{"compound": "monoclinic V2InO6", "space_group": "C2/m", "system": "(001) plane strained biaxially by +0.75%", "method": "r2SCAN", "cell parameter a [angstrom]": 9.510, "cell parameter along the b axis [angstrom]": 3.592, "lattice parameter c [angstrom]": 6.733, "ρ_calc [g/cc]": 5.013, "⟨d_NN⟩ [angstrom]": 1.819, "distance from indium to the closest atom in its first coordination shell [angstrom]": 2.153}
{"compound": "rhombohedral SrCa2Pt9", "space_group": "R-3m", "method": "PBEsol", "ρ_calc [g/cc]": 14.62, "⟨d_NN⟩ [angstrom]": 2.769, "cell parameter a [angstrom]": 5.374, "lattice parameter c [angstrom]": 26.20, "average distance from the Pt site to its first coordination shell [angstrom]": 2.688}
{"compound": "trigonal Cr2SbTe6", "space_group": "P-31m", "method": "r2SCAN+rVV10", "magnetic moment per atom [μB per atom]": 0.53}
{"compound": "triclinic AgFeClBr3", "space_group": "P1", "method": "N12", "highest spin moment of any atom [Bohr magnetons]": 3.502}